DFT results

Crystal, Symmetry, Case, Functional, Result, experimental value
MgCdZn2S4, P3m1, -, PBE0@PBE, computed band gap 3.31 eV, -
cinnabar-type HgSe, -, "biaxial ε∥ = +1.5%, (0001) plane", PBE+D3(BJ), lattice strain Δd/d0 of the (0001) planes -1.188 %, -
LuGdO3, P3m1, -, HSE03, maximum spin magnetic moment on a single atom 6.841 μB, -
Zn2PH, P-6m2, at 6 GPa, PBEsol, atomic volume 14.7 Å3/atom, -
PbCdI4, P3m1, +1.2% biaxial strain in the (0001) plane, PET-OMAD-S+D3(BJ) (machine-learned potential), energy relative to the unstrained structure 1.097 meV per atom; mean in-plane stress (negative in compression) 0.410 GPa, -
TaAsI, P-6m2, constrained to the TaPI lattice, PBE, DOS within ~0.4 eV of EF 0.672 states/eV per atom, -
Nb2CO, P-6m2, +4.5% [11-20]/[1-100] shear strain, PBEsol, DOS within ~0.2 eV of EF 0.109 states/eV per atom, -
Sc3YB2N6, Cm, -2% biaxial strain in the (100) plane, PBEsol, me* 1.13 m_e, -
TaNbN2, Pmma, -, r2SCAN, DOS within ~0.2 eV of EF 0.163 states/eV per atom, -
LiBiZr2Se6, Pmm2, at 1 GPa, PBEsol, distance from Bi to its farthest first-shell neighbor 2.886 Å; volumetric change -2.221 %, -
β-MoGe2, I4/mmm, -, PBE, a 3.334 Å; lattice parameter c 8.285 Å; mass per unit volume 8.699 g/cm^3; average nearest-neighbor distance ⟨dNN⟩ 2.692 Å; distance from molybdenum to the closest atom in its first coordination shell 2.712 Å; distance from Mo to its farthest first-shell neighbor 2.802 Å, "a = 3.313, c = 8.195 Å (β, X-ray diffraction), density = 8.91 g/cm³ (β, MoSi2 type, calculated from X-ray cell)"
TiVO4, P-421m, -3% uniaxial strain along [110], SevenNet-l3i5 (machine-learned potential), energy relative to the unstrained structure 10.60 meV per atom; uniaxial tensile stress (negative in compression) -11.22 GPa, -